First-principles data

| crystal | space group | system | functional | result |
|---|---|---|---|---|
| TaNb2Ge6 | C222 | (001) surface, 20.2 Å film | r2SCAN+D3(BJ) | calculated band gap 0.00 eV |
| Al$_{4}$Pt$_{4}$Ba | I4/m, tetragonal | (001) slab, 9.2-Å-thick slab | BEEF-vdW | work function 4.59 eV |